Computed values

Within r2SCAN+rVV10, Bi4Al2Ba3 (space group C2/c, monoclinic) is found to have an effective mass of electrons along the crystallographic b axis of 0.19 m_e, an electron effective mass at 16° from the c axis of 0.34 m_e and an effective mass of electrons at an angle of 16° to the normal of the (100) plane of 1.4 m_e.
Within r2SCAN+rVV10, V2IrS6 (space group P-1, triclinic) is found to have an effective mass of electrons at an angle of 5° to the crystallographic a axis of 3.0 m_e, a conduction-band effective mass 2° off the ac-plane normal of 12 m_e and an electron effective mass at 18° from the c axis of 18 m_e.
Within r2SCAN+rVV10, NpY2Cs2S6 (space group C2/m, monoclinic) is found to have a conduction-band effective mass along a of 3.5 m_e and an effective mass of electrons along the crystallographic b axis of 5.0 m_e.
BaCs2Cl4 (space group Pbam, orthorhombic) was studied in r2SCAN+rVV10, where its c-axis electron effective mass equals 0.49 m_e, its conduction-band effective mass along a equals 0.59 m_e and its effective mass of electrons along the crystallographic b axis equals 0.59 m_e.